Simulation summary

C1 Si3 Sn1 (space group R3m), (112̄0) surface plane, film thickness 7.4 Å by r2SCAN+SOC -> density of states within about 0.2 eV of the Fermi level 0.202 states/eV per atom
Ga1 Mn2 W1 (space group Fm3̄m), neutral Mn_Ga center, pure-element reservoirs, 32-atom supercell by PET-OMat-S (machine-learned potential) -> formation energy 0.3 eV
Nb1 Ru2 Ta2 W1 (space group Cmmm), (100) surface plane, film thickness 6.7 Å by HISS -> calculated band gap 0.0 eV
Cu1 Hf1 Sc2, (110) film, film thickness ~9 Å, plane indexed on the ordered lattice, Au replacing the outermost Cu atoms by hybrid DFT (HSE06) -> density of states within about 0.2 eV of the Fermi level 0.789 states/eV per atom
Al3 Cu4 (space group R3) by hybrid DFT (HSE06) -> elastic constant C33 233.9 GPa, elastic constant C44 46.62 GPa, highest zone-centre vibration of the computed cell 349.0 cm⁻¹, Poisson's ratio (Hill average) 0.302, longitudinal speed of sound in a polycrystal 5.549 km/s, transverse speed of sound in a polycrystal 2.955 km/s
tetragonal SiS2 (space group I-42d) by MACE-MPA-0 (machine-learned potential) -> formation energy -0.6 eV/atom [expt.: SiS2 (Ibam): formation enthalpy = -250.6 kJ/mol (298 K)]
Hf3 In2 Pd1 Pt2 Zn1, (010) film, ~13 Å slab cut parallel to the {10-10} planes of the hexagonal parent structure by DFT (PBEsol) -> density of states within about 0.2 eV of the Fermi level 0.696 states/eV per atom
Mg2 Pd3 Si1 (space group R3̄m), Al_Si center, on 1 of 4 sublattice sites by DFT (r2SCAN) -> lattice constant a 5.436 Å, lattice constant c 11.31 Å, mean distance from the doped site to its 6 nearest neighbours 2.495 Å, change in volume per atom 0.783 %
Br2 I1 Sc1 (space group C2/m), Zr_Sc center, on 1 of 8 sublattice sites by optB86b-vdW -> net spin moment of the cell 0.999 μB, largest spin moment on one atom 0.469 μB
Hg1 Te6 Zn5 (space group P4̄m2), neutral V_Zn center (site 2 of 3), supercell of 24 atoms by hybrid DFT (HSE06) (remark: doubtful: the moment doesn't fit the electron count, so bands are partly filled on this k-mesh) -> calculated widest gap near the Fermi level 1.203 eV, calculated gap between filled and empty levels 0.000 eV, net spin moment of the cell 1.248 μB, largest spin moment on one atom 0.261 μB
Rh5 Si1 Zn4 (space group P4/mmm), (101) surface plane, film thickness 8.7 Å by hybrid DFT (HSE06) -> density of states within about 0.2 eV of the Fermi level 0.337 states/eV per atom
ilmenite-type magnesium metastannate (space group R3̄) by SevenNet-0 (machine-learned potential) -> shear modulus (Hill average) 64.01 GPa, Young's modulus (Hill average) 166.3 GPa, elastic constant C11 255.3 GPa, elastic constant C12 113.2 GPa, elastic constant C13 81.55 GPa, elastic constant C33 196.9 GPa